Task: estimate the DFT (r2SCAN) result for BaAuAl$_2$Ge (barium gold aluminum germanide) [I4mm, tetragonal].
Answer: interband ε2 (3 eV) 16 and interband ε2 (5 eV) 6.5